HSE gives NaCs2As7 in P2_1 a calculated bandgap energy of 2.15 eV.

DD-RSH-CAM with spin-orbit coupling predicts that LuLi3O3 in Pm-3m has a calculated bandgap energy of 5.06 eV.